First-principles data

## IrCo3Si2 [Pmc21], O_{i}⁰ center, 24-atom cell, chemical potentials of the pure elements
r²SCAN results
formation energy: 2.1 eV